First-principles data

Nd2B5 in C2/c, no. 15 by r2SCAN meta-GGA → bulk modulus −V(∂P/∂V) 119 GPa